r2SCAN shifted to the HSE06 gap gives CeNa2Cs2O4 in C2/m a photon energy hν at the 1 per micron onset of direct absorption of 4.31 eV, a computed energy difference ΔE (absorption onset minus band gap) of 0.21 eV, a photon energy hν at the 10 per micron onset of direct absorption of 4.49 eV, an α_dir(589 nm) of 0.00 per μm and a maximum theoretical PV efficiency for a 0.5-micrometer-thick absorber (direct absorption only) of 0.0 %. r2SCAN shifted to the HSE06 gap predicts that CrHoO4F in C2/m (remark: 4f levels left out) has a photon energy hν at the 1 per micron onset of direct absorption of 3.99 eV, a computed energy difference ΔE (absorption onset minus band gap) of 0.23 eV, a photon energy hν at the 10 per micron onset of direct absorption of 4.11 eV, an α_dir(589 nm) of 0.00 per μm and a maximum theoretical PV efficiency for a 0.5-micrometer-thick absorber (direct absorption only) of 0.0 %. r2SCAN+rVV10 shifted to the HSE06 gap gives RaSr4Se5 in C2/m a photon energy hν at the 1 per micron onset of direct absorption of 3.47 eV, a computed energy difference ΔE (absorption onset minus band gap) of 0.46 eV, a photon energy hν at the 10 per micron onset of direct absorption of 3.71 eV, an α_dir(589 nm) of 0.00 per μm and a maximum theoretical PV efficiency for a 0.5-micrometer-thick absorber (direct absorption only) of 1.2 %. r2SCAN+rVV10 shifted to the HSE06 gap predicts that K3FrH4 in I4/mmm has a photon energy hν at the 1 per micron onset of direct absorption of 3.46 eV, a computed energy difference ΔE (absorption onset minus band gap) of 0.16 eV, a photon energy hν at the 10 per micron onset of direct absorption of 4.11 eV, an α_dir(589 nm) of 0.00 per μm and a maximum theoretical PV efficiency for a 0.5-micrometer-thick absorber (direct absorption only) of 1.5 %.